Formula & Symmetry & Theory & Remark & K$_{0}$ [GPa] \\
\hline
strontium platinum oxide (Sr$_{3}$PtO$_{4}$) & I4/mmm, tetragonal & DFT (PBEsol) & - & 104 \\
Cu-Al compound CuAl$_{5}$ & P2/m, monoclinic & PET-OMat-S (machine-learned potential) & - & 87 \\
Rb2HfBr6 & I4/m & DFT (r2SCAN) & - & 12 \\
ReLi$_{2}$Br$_{4}$Cl$_{2}$ & P$\bar{1}$, triclinic & rVV10 & not the ground state & 19 \\
manganese nickel silicide (MnNiSi$_{4}$) & P4/mmm, tetragonal & DFT (PBEsol) & - & 173 \\
Zr-Cd-Cu compound ZrCdCu & P$\bar{6}$m2, hexagonal & DFT (PBEsol) & - & 113 \\
TiTaCoAl5 & P4/mmm & DFT (PBEsol) & not the ground state & 125 \\
rubidium yttrium thallium selenide (RbY$_{2}$TlSe$_{4}$) & P$\bar{6}$m2, hexagonal & PET-MAD-S 1.6 (machine-learned potential) & - & 38 \\